DFT results

W2MoO9 in Cmmm, at 5 GPa | PBE (remark: doubtful) | conduction-band effective mass 0.23 m₀
Li6CdCl8 in Fm-3m | LDA | conduction-band effective mass 0.42 m₀
K3NbO9Ta2 in P4/mmm | PBEsol | conduction-band effective mass 0.40 m₀
ordered Mg0.4Zn0.6O in I-4m2 | PBE | conduction-band effective mass 0.24 m₀